DFT results

crystal  symmetry  system  functional  remark  result
Ti2ZnN  P63/mmc  (10-10) surface, 7.8 Å film  PBEsol  -  density of states within about 0.2 eV of the Fermi level 0.849 states/eV per atom
Ta2Au  Fmmm, orthorhombic  (010) surface plane, 10.6 Å thick film  PBEsol  -  density of states within about 0.2 eV of the Fermi level 0.834 states/eV per atom
BaIr  R-3m, rhombohedral  (11-20) surface plane, 6.5 Å thick film  PBEsol  doubtful  density of states within about 0.2 eV of the Fermi level 0.896 states/eV per atom
GdGa2  P6/mmm, hexagonal  (10-11) surface plane, 10.8 Å thick film  r²SCAN  -  density of states within about 0.2 eV of the Fermi level 0.395 states/eV per atom; spin polarisation near the Fermi level 4.24 %; largest spin moment on one atom 7.164 μB